First-principles data

Calculations on Be4Mg2P3N (space group Cm, No. 8) with PBE (remark: doubtful: it includes the strain energy of another functional's geometry) yield a mixing enthalpy with respect to P-3m1 MgBe2N2 and P-3m1 MgBe2P2 of 151.4 meV atom⁻¹. Calculations on SrAg2 (space group Imma) with PBEsol yield an average DOS within approximately ±0.2 eV of the Fermi level of 0.355 states/eV per atom. Calculations on Li9Ge4 (space group P6_3/mmc, No. 194) with r2SCAN yield an average DOS within approximately ±0.4 eV of the Fermi level of 0.197 states/eV per atom. With LDA, we obtain for a sheet of InGa3Se4 (space group Cm) (2 layers) (remark: doubtful) an E_vac − E_VBM of 5.81 eV. With PBE0@PBE, we obtain for the CdBaAsF (100) surface (space group P4/nmm, No. 129) (slab thickness = 4.4 Å) a calculated smallest valence-to-conduction band gap at the same k-point of 2.102 eV. Calculations on the zinc-blende CuCl (110) surface (slab thickness = 11.5 Å) with HSE06 (remark: doubtful: the cells may differ in a second way, such as a distortion that only some of them made, so their differences needn't come from the stated change) yield an electron affinity of 3.54 eV. Calculations on Cu3Co2IrMoW (space group Pm, No. 6) with vdW-DF-cx yield a calculated band gap of 0.00 eV. Calculations on the WC-type NbN (11-20) surface (slab thickness = 5.9 Å) with PBEsol (remark: doubtful: it includes the strain energy of another functional's geometry) yield a surface energy γ of 3.11 J/m².